Calculated properties

Within LAK on r2SCAN geometries, bulk AlAs (F-43m) in which 1.56% of the aluminum sites are occupied by magnesium (impurity density 3.4×10²⁰ cm⁻³) (periodic array of neutral dopants, at the undoped r2SCAN lattice, no spin-orbit coupling) (remark: the same calculation in HSE06 missed its lab check) is found to have an optical effective mass of holes m*_opt of 0.621 mₑ and a ħω_p of 0.870 eV.
Within LAK on r2SCAN geometries, bulk GaP (F-43m) in which 1.56% of the gallium sites are occupied by cadmium (impurity density 3.9×10²⁰ cm⁻³) (periodic array of neutral dopants, at the undoped r2SCAN lattice, no spin-orbit coupling) (remark: the same calculation in HSE06 missed its lab check) is found to have an optical effective mass of holes m*_opt of 0.529 mₑ and a ħω_p of 1.00 eV.